Formula  Space group  Theory  a-axis electrical conductivity per relaxation time σ/τ of the undoped material at 900 K [×10¹⁸ per Ω m s]  Undoped conductivity σ along lattice vector c divided by scattering time τ at 900 K [×10¹⁸ per Ω m s]
MgAs<sub>4</sub>  P4<sub>1</sub>2<sub>1</sub>2  HSE06 with spin–orbit coupling  0.0015  0.0012